- Y4Pd2Zn (R-3m, rhombohedral): DFT-r2SCAN average atomic basin volume of yttrium from Bader analysis 18.2 Å^3, average atomic basin volume of palladium from Bader analysis 36.4 Å^3, average atomic basin volume of zinc from Bader analysis 24.4 Å^3
- Cu2SiS3 (Cmc21, orthorhombic): DFT-r2SCAN average atomic basin volume of copper from Bader analysis 13.4 Å^3, average atomic basin volume of silicon from Bader analysis 6.4 Å^3, average atomic basin volume of sulfur from Bader analysis 23.8 Å^3